Calculated properties

Calculations on NbO2 in I4_1/amd ((001) in-plane biaxial strain of -1.5%) with PBEsol yield a strain along the (001) plane normal of 0.489 %.

Calculations on VTiHfN3 in I4mm ((001) in-plane biaxial strain of -1.2%) with PBEsol yield a strain along the (001) plane normal of 0.558 %.

Calculations on In5RhCe in P4/mmm ((001) in-plane biaxial strain of -1.2%) with PBE yield a strain along the (001) plane normal of 0.964 %.

Calculations on Ti2PbSrO6 in I-42m ((001) in-plane biaxial strain of -0.5%) with PBEsol yield a strain along the (001) plane normal of 0.414 %.

Calculations on Cu2ZnGeTe4 in I-4 (+1.6% biaxial strain in the (001) plane) with r2SCAN yield a strain along the (001) plane normal of -1.769 %.

Calculations on RuO2 in P42/mnm (-1% biaxial strain in the (001) plane) with PBEsol yield a strain along the (001) plane normal of 0.736 %.

With LDA, we obtain for α-Ta5Si3 ((001) in-plane biaxial strain of -1%) a strain along the (001) plane normal of 0.817 %.

With PBEsol, we obtain for Ga2CuAgSe4 in I-4 ((001) in-plane biaxial strain of +1%) a strain along the (001) plane normal of -1.368 %.

With PBE, we obtain for SnCSi6 in P-42m ((001) in-plane biaxial strain of -0.5%) a strain along the (001) plane normal of 0.437 %.

Calculations on Ba2TiSnO6 in P4/mmm (+0.5% biaxial strain in the (001) plane) with PBE yield a strain along the (001) plane normal of -0.334 %.

With LDA, we obtain for tetragonal TiEuO3 ((001) in-plane biaxial strain of -1.2%) a strain along the (001) plane normal of 0.897 %.

Calculations on W3MoO12 in P4 (-0.5% biaxial strain in the (001) plane) with PBEsol yield a strain along the (001) plane normal of 0.142 %.

Calculations on reidite (ZrSiO4) in I41/a (-1% biaxial strain in the (001) plane) with PBE yield a strain along the (001) plane normal of 0.974 %.

Calculations on CaF2 in P42/mnm (+3.6% biaxial strain in the (001) plane) with PBE yield a strain along the (001) plane normal of -2.282 %.

Calculations on FeCuOTe in P4/nmm ((001) in-plane biaxial strain of +2.4%) with rev-vdW-DF2 yield a strain along the (001) plane normal of -1.406 %.